Simulation summary

orthorhombic Rb2P2SO5 (Imm2) was studied in SevenNet-l3i5 (machine-learned potential) (remark: without LO-TO splitting), where its highest zone-center phonon equals 1179 cm-1.